hydroxylated monoclinic HfO2(-111), with 2.3 terminal OH and 2.3 bridging OH per nm², adsorbed product of the step O-SiH2(NEt2)* + H2O → O-SiH2(OH)* + HNEt2 (earlier: SiH2(NEt2)2 binds at O-H and loses NEt2 as HNEt2), coverage 0.76 per nm²; r2SCAN on r2SCAN+rVV10 geometries (remark: the product may have lower forms); change in the vacuum energy level from the adsorbate-free to the adsorbate-covered surface -0.02 eV
bare amorphous Al2O3, intact adsorbed aniline, coverage 0.90 per nm²; r2SCAN on r2SCAN+rVV10 geometries (remark: one small patch, and a learned potential made the glass); change in the vacuum energy level from the adsorbate-free to the adsorbate-covered surface -1.26 eV
(101) face of alpha-cristobalite SiO2 carrying 4.9 hydroxyls per square nanometre as single silanols, adsorbed product of the step Cr(CO)6 → Cr(CO)5* + CO, surface coverage 0.61 nm⁻²; r2SCAN on r2SCAN+rVV10 geometries (remark: the product may have lower forms); change in the vacuum energy level from the adsorbate-free to the adsorbate-covered surface 0.32 eV